Compound	Symmetry	System	Functional	Remark	Spin polarisation near the Fermi level [%]
CoSeBr	Pmmn	sheet, 1 layer	rVV10	doubtful	2.23